| Crystal | Symmetry | Case | Theory | Result |
|---|---|---|---|---|
| Hf4PtSe6Te4 | P3m1 | - | HSE06+D3(BJ) | formation energy from the elements -1.14 eV per atom |
| ScCd₃InO₆ | R3m, rhombohedral | Zn on the In site, 1-in-4 replacement | DFT (r2SCAN) | unit-cell parameter a 3.479 Å; lattice parameter c 45.67 Å; average distance from the dopant site to its 6 nearest neighbors 2.231 Å; relative change in volume per atom -0.845 % |
| KVH₂Cl₂ | P4/mmm, tetragonal | - | DFT (PBEsol) | total magnetic moment per atom 0.33 Bohr magnetons per atom |
| Sc₄ZnN₃ | P6₃/mmc, hexagonal | Y on the Sc site (6-fold site), doped with 4.17% yttrium | r²SCAN+SOC | near-Fermi-level density of states (DOS, window half-width ≈ 0.4 eV) 0.368 states/eV per atom |
| Y2Mo2O7 | Fd-3m | Bi substituting for Mo, 1 in 8 | DFT (r2SCAN) | near-Fermi-level density of states (DOS, window half-width ≈ 0.4 eV) 0.189 states/eV per atom; spin polarisation near the Fermi level 99.78 %; total spin magnetic moment of the cell 13 μB; maximum local spin moment 1.582 μB |
| Ta₅Rh(010) surface | Cmmm, orthorhombic | t_film = 6.8 Å | DFT (PBEsol) | surface energy σ 3.03 J/m^2 |
| Pd5CuGa6 | Cmmm | (010) surface, 19.5 Å film | r²SCAN+D3(BJ) | surface energy σ 1.25 J/m^2 |
| SnGeSi₁₀ | Pmm2, orthorhombic | Pb on the Si site (site 8 of 10), 1-in-20 replacement | DFT (LDA) | calculated energy gap between occupied and unoccupied states 0.000 eV |